First-principles data

- gas-phase dissociation SnMeI2 → SnI2 + CH3: ωB97M-V//ωB97X-D3(BJ) (remark: not checked against measurements) bond strength (BDE, 0 K) 1.14 eV